1. amorphous InGaZnO4 of low density (5.24 g/cm³), O atom (neighbours In at 2.09 Å (which has 4 O), In at 2.20 Å (6 O), In at 2.28 Å (5 O), In at 2.33 Å (6 O); 3.49 Å from the defect) at an O vacancy (charge +1; the missing O was bonded to 1 In, 1 Ga and 1 Zn; nearest metals Ga at 1.7 Å, In at 2.2 Å, Zn at 3.0 Å, Zn at 3.4 Å and Zn at 3.8 Å): HSE06 on r2SCAN geometries (remark: not checked against measurements; a learned potential made the glass; this form is never the stable one in HSE06) contact hyperfine parameter for O-17 -21.8 MHz, smallest-magnitude principal value of the ¹⁷O hyperfine tensor -10.7 MHz, intermediate-magnitude principal value of the ¹⁷O hyperfine tensor -10.8 MHz, ¹⁷O hyperfine tensor eigenvalue of greatest magnitude -44.0 MHz